At the GGA-PBEsol level, rhombohedral AlLiS2(11-20) [R3m] (t_film = 5.6 Å) shows a calculated smallest direct gap of 1.985 eV.
According to PBE+D3(BJ), monoclinic ReMoS2Se2 [Cm] has a mean spacing of the layers of 6.177 Å.
At the GGA-PBEsol level, tetragonal NiGdSi [P4/nmm] shows a volume of 17.5 Å³ per atom.
At the GGA-PBEsol level, rutile HfO2(001) [P42/mnm] (t_film = 8.0 Å) shows a surface energy of 2.12 J/m².
In experiments on TiSb2 (I4/mcm), a = 6.65, c = 5.8 Å (CuAl2 type (C16)). At the r²SCAN level, tetragonal TiSb2 [I4/mcm] shows a lattice constant a of 6.702 Å and a lattice constant c of 5.799 Å.
At the PBE+D3(BJ) level, a sheet of PtTe [R-3m] (3 layers) shows a density of states within about 0.2 eV of the Fermi level of 0.479 states/eV per atom.
According to LAK, W7Mo [C2/m] has a density of states within about 0.4 eV of the Fermi level of 0.397 states/eV per atom.
At the PBEsol+D3(BJ) level, a free-standing 2D crystal of rhombohedral BiSbSe2Te [R3m] (3 ML) shows an ionization potential of 5.39 eV.